DFT results

DSH run on rhombohedral Li₃NbS₃Te [R3m, rhombohedral], (0001) plane strained biaxially by +1% finished: theoretical minimum direct band gap = 4.635 eV
DFT-r2SCAN run on B2 WMo [Pm-3m] finished: volumetric mass density = 14.74 g/cm^3, average nearest-neighbour interatomic distance = 2.736 Å, a-axis length = 3.159 Å, closest interatomic contact involving tungsten = 2.736 Å
PBEsol+DMFT run on tetragonal CrIrTa₂ [P4/mmm, tetragonal], (001) plane strained biaxially by -2.4% finished: theoretical E_gap = 0.00 eV
DFT-HSE06 run on monoclinic AcCuF₆ [C2/m, monoclinic], P = 5 GPa finished: largest normal-mode wavenumber at the simulation cell's Brillouin-zone center = 613.8 cm⁻¹, max. atomic spin moment ms = 1.312 μ_B